First-principles data

Q: What does HSE06 with spin–orbit coupling give for n-type carriers in α-tin (Fd-3m, no. 227)?
A: The thermopower S with 1e+18 carriers/cm³ at 600 K is -142 μV/K, the thermopower S with 1e+19 carriers/cm³ at 600 K is -185 μV/K and the thermopower S with 1e+20 carriers/cm³ at 600 K is -126 μV/K.